Crystal  Symmetry  System  Method  Frequency below which heat is carried in 100 nm grains (50%) [cm-1]  Frequency below which heat is carried in 100 nm grains (90%) [cm-1]
BaMn2O4  P2_1/m, No. 11  T/K = 300  r²SCAN+U  160  398
Cs2SrCd2Te4  C2/m, No. 12  T/K = 300  r²SCAN+rVV10  32  61
SrSi(BO3)2  R-3, No. 148  T/K = 600  r²SCAN  146  524
BaP10  Cmc2_1, No. 36  T/K = 300  r²SCAN  111  210
scandium sesquisulfide (Sc2S3)  C2/c, No. 15  T/K = 300  r²SCAN  82  215
Ba2Ca2BiPO  I4mm  at 600 K  r²SCAN+rVV10  50  219
La2YScO6  P2_1/c, No. 14  T/K = 600  r²SCAN  55  252
Ba2Fe2OS2F2  I4/mmm  at 300 K  r²SCAN  70  226
Zn2SiF8  C2/m, No. 12  T/K = 300  r²SCAN  74  218
LiCrSnS4  Imma  at 600 K  r²SCAN  64  208
monoclinic silicon pyrophosphate  -  T/K = 300  r²SCAN  138  420
ZnFeF4  Cmmm, No. 65  T/K = 300  r²SCAN+U  95  225